Computed values

With r²SCAN, we obtain for a (101̄0) slab of Ni₂Pd (space group No. 164) (film 9.0 angstroms in thickness) a magnetic moment of 0.66 μB per atom.
Calculations on a (100) slab of ordered Cd₀.₈Hg₀.₂Se (space group No. 119) (film 6.5 angstroms in thickness) with HSE yield a mean distance to the nearest neighbour of 2.608 Å, a distance between the film's outermost nuclei of 4.726 Å and a shortest distance between two atoms of 2.586 Å.
Calculations on a neutral Fe vacancy in CeFe4As12 (space group Im-3) (34-atom cell, from the pure elements) with MACE-MPA-0 (machine-learned potential) yield a formation energy of 2.50 eV.
With PET-MAD-S 1.6 (machine-learned potential), we obtain for Mg₂PbSn₂Se₂Te₃ (space group No. 71) a volume of 28.5 Å³ per atom.
With AM05, we obtain for Ru-site Rh (RhRu) in AlCuRu (space group No. 216) (1-in-8 replacement) (remark: doubtful) a net spin moment of the cell of 0.140 μB and a largest spin moment on one atom of 0.017 μB.
Calculations on a (010) slab of ordered Cd₀.₂₅Zn₀.₇₅S₀.₇₅Te₀.₂₅ (space group No. 8) (film 4.0 angstroms in thickness) with r²SCAN yield a surface energy of 0.22 J/m².
Calculations on a neutral Sn vacancy in Ca2SnS4 (space group Pbam) (28-atom cell) with r²SCAN yield a mean outward shift of the defect site's first shell of neighbours of 0.184 Å and a largest shift of a host atom of 0.298 Å.
Calculations on a (010) slab of potassium tetrafluoromanganate(III) (KMnF₄) (space group No. 14) (film 7.7 angstroms in thickness) with PBEsol+DMFT yield a largest lasting moment of a d shell in the paramagnet of 3.922 μB and a largest instantaneous moment of a d shell of 3.975 μB.
With PET-OMat-S (machine-learned potential), we obtain for a substitutional Zr impurity (ZrAg) in metallic silver (Ag) (1-in-27 replacement) a substitution energy of 0.27 eV.
Calculations on Hg₂Au₃AgO₈ (space group No. 2) with r²SCAN yield a density of 11.03 g/cm³, a mean distance to the nearest neighbour of 2.062 Å, a lattice constant a of 6.003 Å, a lattice constant b of 6.026 Å, a lattice constant c of 6.630 Å and a mean distance from Ag to its 4 nearest neighbours of 2.018 Å.
With r2SCAN+SOC, we obtain for the (11-20) surface of WC-type HfS (space group P-6m2) (11.7 Å film) a work function of 3.59 eV.
With r2SCAN+rVV10, we obtain for the (110) surface of Zr4FeGa (space group P4/mcc) (13.7 Å film) a density of states within about 0.2 eV of the Fermi level of 0.953 states/eV per atom.